DFT results

cubic LiPtInGa in F-43m, on the lattice of LiPtAgGa by PET-OMAD-S (machine-learned potential) -> lowest ω_opt(Γ) (< 0 if imaginary) 144.8 cm-1
monoclinic HfZrTi2Si4 in Pm by SevenNet-0 (machine-learned potential) -> heat of formation -0.84 eV/atom
cubic Ag3Pt in Pm-3m, +0.75% biaxial strain in the (001) plane by PW91 -> electronic density of states near the Fermi level (within about 0.2 eV) 0.280 states/eV per atom, mean magnitude of the group velocity on the Fermi surface 8.634 10⁵ m/s, E(ε) − E(0) 0.288 meV atom⁻¹, average in-plane stress (tensile positive) 0.493 GPa
GeWO5 in Pm by DFT-PBEsol (remark: doubtful) -> hole effective mass (harmonic mean over directions) 2.595 m₀
rhombohedral Li2MnV3O8 in R3m by PW91 -> effective mass of electrons 1.70 m₀
cubic perovskite BaTiO3, +4.5% uniaxial strain along [001], other dimensions held by WC -> theoretical band gap 1.61 eV; vs lab value: unstrained BaTiO3 (Pm-3m): band gap 3.41 eV (thermal gap from high-temperature equilibrium conductivity (above 600 C), conductivity minimum vs PO2)
hexagonal Mn3IrAl3Sn in P-6m2 by MACE-MPA-0 (machine-learned potential) -> atomic volume 14.5 Å3/atom
TiMoC in R3m by SevenNet-0 (machine-learned potential) -> atomic volume 12.7 Å3/atom